Calculated properties

r2SCAN gives Y6RhSe3S2 [C2/m] a ⟨q_Bader⟩(Y) of 1.73 e, a ⟨q_Bader⟩(Rh) of -2.36 e, a ⟨q_Bader⟩(Se) of -1.54 e and a ⟨q_Bader⟩(S) of -1.70 e. r2SCAN predicts that HfCuAl [P-62m] has a resistivity × MFP, worst axis of 35.4 ×10⁻¹⁶ Ω m². r²SCAN + spin-orbit coupling gives Na3TlTe2O6 [P-3] a spin splitting of the valence band of 0.00 meV, a linear-in-k valence-band spin-splitting parameter of 0.00 eV Å, a spin-splitting energy ΔE (CB) of 0.00 meV and a spin-splitting coefficient α_CB of 0.00 eV Å. r2SCAN predicts that Sn3ZnAg12 [P4/mmm] (remark: metallic, and in good metals electrons carry most of the heat) has a B/G ratio of 4.29, a P-wave velocity V_P of 3.50 km s⁻¹, a transverse sound velocity of 1.48 km s⁻¹, a mean sound speed of 1.67 km s⁻¹, a Debye temperature of 189 K and a lower limit of lattice thermal conductivity of 0.52 W/m·K. r2SCAN gives Bi3Rh2 [P6_3/mmc] a perceptual lightness L* of 82, a CIE a* of 3, a yellowness (b*) of 10 and a chroma (C*_ab) of 10. r2SCAN predicts that AlZn2Fe [I4/mmm] has a mean atoms-in-molecules (AIM) basin volume for Fe of 15.4 Å^3, a mean atoms-in-molecules (AIM) basin volume for Zn of 14.1 Å^3 and a mean atoms-in-molecules (AIM) basin volume for Al of 8.8 Å^3. r2SCAN gives CdCu4Er [F-43m] an electric field gradient (EFG) V_zz at erbium nuclei of 0.00 ×10²¹ V/m², an electric field gradient (EFG) V_zz at copper nuclei of -5.22 ×10²¹ V/m², a η of the EFG at Cu of 0.00, a magnitude of the Cu quadrupole coupling constant of 27.8 MHz, a highest ν_NQR(Cu) of 13.9 MHz and an electric field gradient (EFG) V_zz at cadmium nuclei of 0.00 ×10²¹ V/m². r²SCAN + spin-orbit coupling gives Ag5YS4 [Immm] a spin splitting of the valence band of 0.00 meV, a linear-in-k valence-band spin-splitting parameter of 0.00 eV Å, a spin-splitting energy ΔE (CB) of 0.00 meV and a spin-splitting coefficient α_CB of 0.00 eV Å.